DFT results

PBEsol predicts that the (110) surface of Y2HfP3 [I4/mmm] (13.6 Å film) has a surface energy per unit area of 0.79 J/m2. PBEsol gives the (001) surface of Pd3Se4 [C2/m] (11.1 Å film) a surface energy per unit area of 1.04 J/m2. r2SCAN+SOC gives the (110) face of SrPbSe₂ [P4/mmm, #123] (18.4 Å thick layer) a calculated energy band gap of 0.79 eV. r2SCAN+D3(BJ) predicts that the point defect Sb_Se (next to 3 Zr) in ZrSn₃S₆Se₂ [P3m1, #156] (substitution level 1/6) has a ΔE_sub of 2.86 eV. r2SCAN+D3(BJ) gives the neutral point defect Inᵢ in In₈P₅As₃ [P3m1, #156] (48-atom supercell, referenced to the pure elements) (remark: doubtful: it includes the strain energy of another functional's geometry) an energy of formation of 2.52 eV. r2SCAN+rVV10+SOC predicts that VTaNbC₃ [P3m1, #156] has a density of states within about 0.4 eV of the Fermi energy of 0.404 states/eV per atom. r2SCAN gives the (100) surface of SrMgSi [Pnma] (15.5 Å film) an average nearest-neighbor distance of 2.876 Å, a distance between the top and bottom atomic planes of the slab of 14.61 Å and a minimum distance between any two atoms of 2.574 Å. r2SCAN+D3(BJ) gives the (100) face of In₄GaAs₂Sb₃ [I4̄m2, #119] (4.4 Å thick layer) (remark: doubtful: it includes the strain energy of another functional's geometry) a surface energy per unit area of 0.50 J/m2.